First-principles data

r2SCAN+rVV10 with dielectric-dependent hybrid r2SCAN band edges run on cubic CdSe(100) on a cubic CdS(100) substrate, coincidence cell 2 (remark: this method missed its lab check) finished: conduction offset (film less substrate) = -0.22 eV
r2SCAN+rVV10 run on SiO₂(110) (I4̄2d) with an AcH₂(111) overlayer finished: shortest distance across = 1.51 Å